Computed values

compound  system  method  remark  electron affinity (polarization's positive face) [eV]
a free-standing (100) film of 6 cation layers cut from polar orthorhombic (Pca21) Hf0.5Zr0.5O2  polar axis c, Hf and Zr in alternate planes, with 1 × (O replaced by 2 Cl) on each face per 26 Å² cell  r²SCAN+rVV10  not checked against measurements; the k-mesh can miss a band edge  4.19